DFT results

The (010) face of orthorhombic Mo2Ti (Fmmm, #69) (6.9 Å thick film) was studied in DFT-PBE, where its surface energy per unit area equals 2.48 J/m^2.
Within DFT-PBEsol, the (010) face of FeB-type TiSi (7.2 Å thick film) is found to have a surface energy per unit area of 2.17 J/m^2.
The (100) face of tetragonal SnGa (I-4m2, #119) (8.3 Å thick film) was studied in PET-OMat-S (machine-learned potential), where its surface energy per unit area equals 0.36 J/m^2.
Within DFT-PBE, the (010) face of m-NbLaO4 (5.7 Å thick film) (remark: doubtful: it includes the strain energy of another functional's geometry) is found to have a surface energy per unit area of 0.88 J/m^2.
The (11-20) face of rhombohedral PdFe (R-3m, #166) (6.7 Å thick film) was studied in DFT-PBE (remark: doubtful: it includes the strain energy of another functional's geometry), where its surface energy per unit area equals 1.82 J/m^2.
The (11-20) face of hexagonal CuPt (P-6m2, #187) (8.2 Å thick film) was studied in EAM (force field), where its surface energy per unit area equals 2.57 J/m^2.
The (100) face of orthorhombic PtPdSi2 (Pmn21, #31) (3.6 Å thick film) was studied in DFT-r2SCAN (remark: doubtful: it includes the strain energy of another functional's geometry), where its surface energy per unit area equals 1.26 J/m^2.
Within SevenNet-0 (machine-learned potential), the (010) face of orthorhombic ordered W0.5Mo0.5Si2 (Cmmm, #65) (15.8 Å thick film) is found to have a surface energy per unit area of 1.16 J/m^2.
Within MACE-MPA-0 (machine-learned potential), the (11-20) face of rhombohedral SnZnSb2 (R3m, #160) (8.9 Å thick film) is found to have a surface energy per unit area of 0.34 J/m^2.
The (010) face of monoclinic AlGaIn4N6 (Cm, #8) (10.2 Å thick film) was studied in DFT-PBEsol, where its surface energy per unit area equals 1.59 J/m^2.
Within DFT-PBE, the (100) surface of CaMnSi (P4/nmm) (3.9 Å film) is found to have a surface energy per unit area of 1.16 J/m^2.
The (110) surface of Ta (Im-3m) (18.8 Å film) was studied in DFT-r2SCAN (remark: doubtful: it includes the strain energy of another functional's geometry), where its surface energy per unit area equals 2.53 J/m^2. Measurements on Ta (bcc, Im-3m) find a mean surface energy of 2.9 J/m² (best value, extrapolated to 0 K).
The (010) surface of Mo4Ag (Fmmm) (6.6 Å film) was studied in DFT (LDA) (remark: doubtful: it includes the strain energy of another functional's geometry), where its surface energy per unit area equals 2.79 J/m^2.
Within LAK, the (10-10) surface of wurtzite GaSb (P63mc) (11.2 Å film) (remark: doubtful: it includes the strain energy of another functional's geometry) is found to have a surface energy per unit area of 0.46 J/m^2.
Within DFT-PBE, the (100) surface of MgTiO3 (C2/m) (12.7 Å film) is found to have a surface energy per unit area of 0.25 J/m^2.
The (11-20) surface of CaBaS2 (R-3m) (8.5 Å film) was studied in optB86b-vdW (remark: doubtful: it includes the strain energy of another functional's geometry), where its surface energy per unit area equals 0.88 J/m^2.
The (010) face of orthorhombic HfSiO4 (Cmmm, #65) (6.6 Å thick film) was studied in MACE-MPA-0 (machine-learned potential), where its surface energy per unit area equals 0.90 J/m^2.
Within DFT-r2SCAN, the (110) surface of CsCl-type LiHg (Pm-3m) (11.5 Å film) is found to have a surface energy per unit area of 0.58 J/m^2.
The (0001) face of alpha-Zr (P63/mmc, #194) (12.8 Å thick film) was studied in ADP (force field), where its surface energy per unit area equals 0.90 J/m^2. When Zr (α (hcp), P63/mmc) is measured, the mean surface energy is 1.9 J/m².
Within MACE-MPA-0 (machine-learned potential), the (110) surface of β-Sn (I41/amd) (12.6 Å film) is found to have a surface energy per unit area of 0.47 J/m^2. In the lab, Sn (I41/amd) shows a mean surface energy of 0.68 J/m² (at the melting point).
The (110) face of chalcopyrite GaCuSe2 (9.8 Å thick film) was studied in DFT-r2SCAN (remark: doubtful: it includes the strain energy of another functional's geometry), where its surface energy per unit area equals 0.43 J/m^2.
Within revPBE+D3(BJ), the (001) surface of Cu2Zn (Cmcm) (7.4 Å film) (remark: doubtful: it includes the strain energy of another functional's geometry) is found to have a surface energy per unit area of 2.57 J/m^2.
The (001) face of orthorhombic NbTa2Ge6 (C222, #21) (13.5 Å thick film) was studied in vdW-DF-cx (remark: doubtful: it includes the strain energy of another functional's geometry), where its surface energy per unit area equals 2.09 J/m^2.
The (001) face of MnP-type PtGe (Pnma, #62) (12.1 Å thick film) was studied in PET-MAD-S 1.6 (machine-learned potential), where its surface energy per unit area equals 1.15 J/m^2.
The (11-20) face of hexagonal CuCo (P-6m2, #187) (8.7 Å thick film) was studied in DFT-PBE, where its surface energy per unit area equals 1.94 J/m^2.
The (100) face of tetragonal CaN2 (I4/mmm, #139) (9.0 Å thick film) was studied in PET-OMAD-S (machine-learned potential), where its surface energy per unit area equals 0.63 J/m^2.
Within PET-OMAD-S (machine-learned potential), the (010) surface of CoNiGe2 (Pmc21) (5.9 Å film) is found to have a surface energy per unit area of 2.11 J/m^2.
Within DFT-PBE, the (11-20) face of rhombohedral SnPbSe2 (R-3m, #166) (17.3 Å thick film) is found to have a surface energy per unit area of 0.24 J/m^2.
The (110) surface of zinc-blende ZnSe (F-43m) (13.9 Å film) was studied in DFT-PBEsol, where its surface energy per unit area equals 0.42 J/m^2. As measured, it has a surface energy of 0.6 J/m² ((110) face, fracture energy, fracture experiments).
The (001) face of orthorhombic BiZn (Pbca, #61) (12.4 Å thick film) was studied in DFT-PBE, where its surface energy per unit area equals 0.16 J/m^2.
Within DFT-PBEsol, the (010) face of orthorhombic VTiO4 (Cmmm, #65) (6.5 Å thick film) is found to have a surface energy per unit area of 0.34 J/m^2.
The (001) face of orthorhombic TiB (Pnma, #62) (9.0 Å thick film) was studied in DFT-PBE (remark: doubtful: it includes the strain energy of another functional's geometry), where its surface energy per unit area equals 3.12 J/m^2.